First-principles data

crystal & symmetry & functional & cell volume per atom [Å3/atom] \\
\hline
tetragonal Co$_{2}$PdSi$_{2}$ & P4/mbm & DFT (r2SCAN) & 11.5 \\